First-principles data

the SnSi(1 0 0) surface in I-4m2 (d_slab = 16.1 Å) was studied in DFT-PBE, where its WF equals 4.14 eV.

A (100) film of Pd3In (about 8 Å thick ({110} on the underlying tetragonal axes)) was studied in DFT-PBEsol, where its WF equals 4.75 eV.

The (110) surface of monoclinic Nb6C5 in C2/m (13.6 Å film) was studied in DFT-PBE, where its WF equals 3.34 eV.

Within DFT-PBE, the TiWAl4(0 1 0) surface in Amm2 (d_slab = 5.8 Å) is found to have a WF of 4.28 eV.

Within vdW-DF-cx, the RhCo(11-20) surface in P-6m2 (d_slab = 5.2 Å) is found to have a WF of 4.36 eV.

A slab cut parallel to the (110) plane of gallium bismide (GaBi) (~11 Å thick, outermost Bi replaced by P) was studied in PBE+D3(BJ), where its WF equals 4.63 eV.

A (110) film of InP (about 8 Å thick, with Ga for the outermost In) was studied in DFT-PBEsol, where its WF equals 5.23 eV.

Within PBE+D3, the orthorhombic Ag3Sn(1 0 0) surface (d_slab = 12.2 Å) is found to have a WF of 4.45 eV.

The (10-10) surface of Hf2CN in P-3m1 (11.0 Å film) was studied in DFT (r2SCAN), where its WF equals 3.44 eV.

Within DFT-PBEsol, the fluorite-type AuGa2(1 1 0) surface (d_slab = 11.0 Å) is found to have a WF of 4.52 eV.

the TiMoN(1 1 0) surface in I4_1md (d_slab = 7.4 Å) was studied in DFT (r2SCAN), where its WF equals 3.44 eV.

Within DFT (LDA), the (10-10) surface of TiCrP in P-62m (16.6 Å film) (remark: doubtful) is found to have a WF of 3.87 eV.